DFT results

Compound; Case; Method; Remark; E − 0.25 E(perovskite SrTiO₃) − 0.75 E(perovskite CaTiO₃) [meV per formula unit]
a (110) superlattice of perovskite SrTiO3 and CaTiO3; 1 and 3 cation planes in turn, stress-free; HSE06 on r2SCAN+rVV10 geometries; not checked against measurements; 38.2